the gas-phase silylation Ir(EtCp)(cod) + SiH4 → Ir(SiH3)(cod) + EtCpH (EtCpH: 1-ethylcyclopentadiene, cod: 1,5-cyclooctadiene) was studied in ωB97X-D3(BJ), where its entropy of the singlet transition state for step 2 of 2 relative to the separated reactants at 298 K and 1 bar equals -156.5 J/(mol K) and its ZPE contribution to ΔH‡ referenced to infinitely separated reactants (singlet channel, step 2 of 2) equals 4.0 kJ/mol.